Computed values

When a Ga atom (neighbours O at 1.81, 1.85 and 1.87 Å; H at 1.63 Å; nearest metal Ga at 3.00 Å; 1.63 Å from the defect) at an O vacancy holding two H (charge +2; as one H on metal and a hydroxyl; the missing O was bonded to 3 Ga and 1 Zn; nearest metals Ga at 1.8 Å, Ga at 2.0 Å, Ga at 2.4 Å, Zn at 2.7 Å and Ga at 3.5 Å) in amorphous oxide with a metal composition of In:Ga:Zn = 1:4:1 is calculated with LAK on r2SCAN geometries (remark: such values missed their lab check; a learned potential made the glass), the NQCC C_Q for Ga-71 is -18.5 MHz and the quadrupolar asymmetry is 0.47.
We ran LAK on r2SCAN geometries on a Ga atom (bonded to 5 O and 1 H; to 5 O without the defect; 1.80 Å from the defect) at an O vacancy with one H 4.2 Å away (charge -1; as H on metal; the missing O was bonded to 2 In and 2 Ga; the metals nearest to the vacant site are In at 1.6 Å, Zn at 1.8 Å, Ga at 1.9 Å, Ga at 3.1 Å and Ga at 3.6 Å) in amorphous oxide with a metal composition of In:Ga:Zn = 2:3:1 (remark: such values missed their lab check; a learned potential made the glass; it may ionize in a larger cell; metals trap two of the electrons, and in HSE06 such forms are almost never as stable as charge +1) and found that its NQCC C_Q for Ga-71 is 15.8 MHz.
When a Ga atom (bonded to 4 O; 3.69 Å from the defect) at an O vacancy with one H 2.5 Å away (charge -1; as H on metal; the missing O was bonded to 3 Ga; the metals nearest to the vacant site are Ga at 1.1 Å, Ga at 1.6 Å, Ga at 2.5 Å, Ga at 3.1 Å and Ga at 3.4 Å) in Ga2O3 (amorphous) is calculated with LAK on r2SCAN geometries (remark: such values missed their lab check; a learned potential made the glass; metals trap two of the electrons), the NQCC C_Q for Ga-71 is 31.8 MHz.
We ran r²SCAN on a Ga atom (bonded to 5 O at 1.86 to 2.34 Å) in amorphous indium gallium oxide with an atomic In:Ga ratio of 1:2 (quenched sample no. 6, free of defects) (remark: such values missed their lab check; a learned potential made the glass) and found that its NQCC C_Q for Ga-71 is -11.5 MHz and its quadrupolar asymmetry is 0.85.
When a Ga atom (with a share of the trapped electrons; neighbours O at 1.87, 1.90 and 2.02 Å; nearest metal Zn at 2.52 Å; 3.63 Å from the defect) at interstitial H (charge -1; as a hydroxyl; nearest metals Ga at 2.4 Å, In at 2.8 Å, Zn at 2.9 Å, Zn at 3.0 Å and Ga at 3.6 Å) in amorphous In-Ga-Zn oxide (In:Ga:Zn = 3:2:1) is calculated with HSE06 on r2SCAN geometries (remark: such values missed their lab check; a learned potential made the glass; it may ionize in a larger cell; metals trap two of the electrons, and in HSE06 such forms are almost never as stable as charge +1; includes a lasting rearrangement of the glass), the NQCC C_Q for Ga-71 is 25.3 MHz and the quadrupolar asymmetry is 0.82.
When a Ga atom (bonded to 4 O; 3.02 Å from the defect) at interstitial H (charge -1; as a hydroxyl; nearest metals Zn at 2.3 Å, Zn at 2.4 Å, Zn at 2.6 Å, Zn at 2.7 Å and Ga at 3.0 Å) in amorphous gallium zinc oxide with an atomic Ga:Zn ratio of 1:2 is calculated with LAK on r2SCAN geometries (remark: such values missed their lab check; a learned potential made the glass; metals trap two of the electrons, and in HSE06 such forms are almost never as stable as charge +1; includes a lasting rearrangement of the glass), the NQCC C_Q for Ga-71 is 20.5 MHz.
We ran r²SCAN on a Ga atom (bonded to 4 O at 1.84 to 1.87 Å) (the higher in coupling of 2 such) in amorphous gallium zinc oxide with an atomic Ga:Zn ratio of 1:1 (quenched sample no. 6, free of defects) (remark: such values missed their lab check; a learned potential made the glass) and found that its NQCC C_Q for Ga-71 is -4.2 MHz and its quadrupolar asymmetry is 0.67.
We ran r²SCAN on a Ga atom (bonded to 5 O at 1.86 to 2.08 Å) in amorphous gallium zinc oxide with an atomic Ga:Zn ratio of 5:1 (quenched sample no. 5, free of defects) (remark: such values missed their lab check; a learned potential made the glass) and found that its NQCC C_Q for Ga-71 is -19.2 MHz and its quadrupolar asymmetry is 0.63.
When a Ga atom (bonded to 4 O at 1.84 to 1.86 Å) in amorphous gallium zinc oxide with an atomic Ga:Zn ratio of 1:5 (quenched sample no. 3, free of defects) is calculated with r²SCAN (remark: such values missed their lab check; a learned potential made the glass), the NQCC C_Q for Ga-71 is 13.6 MHz and the quadrupolar asymmetry is 0.88.
When a Ga atom (bonded to 4 O; to 5 O without the defect; 3.40 Å from the defect) at an O vacancy (charge +2; the missing O was bonded to 1 In and 2 Ga; nearest metals In at 1.9 Å, Ga at 2.0 Å, Ga at 2.6 Å, Ga at 2.7 Å and In at 3.3 Å) in amorphous indium gallium oxide with an atomic In:Ga ratio of 1:5 is calculated with HSE06 on r2SCAN geometries (remark: such values missed their lab check; a learned potential made the glass; includes a lasting rearrangement of the glass), the NQCC C_Q for Ga-71 is -19.7 MHz.
When a Ga atom (bonded to 4 O at 1.82 to 1.89 Å) (the highest in coupling of 3 such) in amorphous oxide with a metal composition of In:Ga:Zn = 1:2:1 (quenched sample no. 6, free of defects) is calculated with r²SCAN (remark: such values missed their lab check; a learned potential made the glass), the NQCC C_Q for Ga-71 is 24.2 MHz and the quadrupolar asymmetry is 0.29.
When a Ga atom (bonded to 5 O at 1.85 to 2.09 Å) in amorphous indium gallium oxide with an atomic In:Ga ratio of 1:1 (quenched sample no. 6, free of defects) is calculated with r²SCAN (remark: such values missed their lab check; a learned potential made the glass), the NQCC C_Q for Ga-71 is -16.6 MHz and the quadrupolar asymmetry is 0.61.
When a Ga atom (with a share of the trapped electrons; neighbours O at 1.88 and 2.14 Å; H at 1.61 Å; nearest metal Zn at 2.46 Å; 1.19 Å from the defect) at an O vacancy with one H 2.2 Å away (charge -1; as H on metal; the missing O was bonded to 2 Ga and 1 Zn; the metals nearest to the vacant site are Ga at 1.2 Å, Zn at 1.9 Å, Ga at 2.4 Å, Ga at 2.7 Å and Zn at 3.1 Å) in amorphous gallium zinc oxide with an atomic Ga:Zn ratio of 2:1 is calculated with r²SCAN (remark: such values missed their lab check; a learned potential made the glass; metals trap two of the electrons; the sign means little, as η is near 1), the NQCC C_Q for Ga-71 is -41.8 MHz and the quadrupolar asymmetry is 0.90.
We ran LAK on r2SCAN geometries on a Ga atom (bonded to 4 O; 2.50 Å from the defect) at interstitial H (charge -1; as a hydroxyl; nearest metals Ga at 2.5 Å, Zn at 2.5 Å, In at 3.0 Å, In at 3.0 Å and Ga at 3.0 Å) in amorphous oxide with a metal composition of In:Ga:Zn = 1:3:6 (remark: such values missed their lab check; a learned potential made the glass; it may ionize in a larger cell; metals trap two of the electrons, and in HSE06 such forms are almost never as stable as charge +1) and found that its NQCC C_Q for Ga-71 is -9.4 MHz.
We ran HSE06 on r2SCAN geometries on a Ga atom (bonded to 4 O at 1.82 to 1.89 Å) in amorphous indium gallium oxide with an atomic In:Ga ratio of 2:1 (quenched sample no. 7, free of defects) (remark: such values missed their lab check; a learned potential made the glass) and found that its NQCC C_Q for Ga-71 is 14.9 MHz.
We ran LAK on r2SCAN geometries on a Ga atom (bonded to 4 O; 3.52 Å from the defect) at an O vacancy holding one H (charge -1; as H on metal; the missing O was bonded to 2 In and 2 Zn; nearest metals Zn at 1.7 Å, Zn at 2.0 Å, In at 2.3 Å, In at 2.4 Å and Ga at 3.5 Å) in amorphous oxide with a metal composition of In:Ga:Zn = 5:1:3 (remark: such values missed their lab check; a learned potential made the glass; it may ionize in a larger cell; metals trap two of the electrons, and in HSE06 such forms are almost never as stable as charge +1) and found that its NQCC C_Q for Ga-71 is 22.5 MHz.
We ran r²SCAN on a Ga atom (with a share of the trapped electrons; neighbours O at 1.84, 1.86 and 1.94 Å; nearest metal In at 2.76 Å; 1.69 Å from the defect) at an O vacancy (charge 0; the missing O was bonded to 2 In, 1 Ga and 1 Zn; nearest metals In at 1.4 Å, Ga at 1.7 Å, In at 2.5 Å, Zn at 2.6 Å and In at 3.5 Å) in amorphous oxide with a metal composition of In:Ga:Zn = 10:1:1 (remark: such values missed their lab check; a learned potential made the glass) and found that its NQCC C_Q for Ga-71 is 18.7 MHz and its quadrupolar asymmetry is 0.15.
We ran LAK on r2SCAN geometries on a Ga atom (bonded to 4 O; 3.87 Å from the defect) at an O vacancy (charge +2; the missing O was bonded to 1 In, 1 Ga and 1 Zn; nearest metals In at 2.1 Å, Ga at 2.4 Å, Zn at 2.7 Å, Ga at 3.6 Å and Ga at 3.7 Å) in a-InGaZnO4 obtained at a quenching rate of 3 K ps⁻¹ (remark: such values missed their lab check; a learned potential made the glass; includes a lasting rearrangement of the glass; the sign means little, as η is near 1) and found that its NQCC C_Q for Ga-71 is -13.6 MHz.
When a Ga atom (with a share of the trapped electrons; neighbours O at 1.90, 1.91 and 1.96 Å; nearest metal Zn at 2.43 Å; 1.75 Å from the defect) at an O vacancy with one H 3.9 Å away (charge -1; as H on metal; the missing O was bonded to 2 Ga and 1 Zn; the metals nearest to the vacant site are Zn at 1.2 Å, Ga at 1.8 Å, Ga at 2.2 Å, Zn at 3.1 Å and Zn at 3.6 Å) in amorphous oxide with a metal composition of In:Ga:Zn = 1:3:2 is calculated with LAK on r2SCAN geometries (remark: such values missed their lab check; a learned potential made the glass; metals trap two of the electrons, and in HSE06 such forms are almost never as stable as charge +1; includes a lasting rearrangement of the glass), the NQCC C_Q for Ga-71 is -30.6 MHz and the quadrupolar asymmetry is 0.44.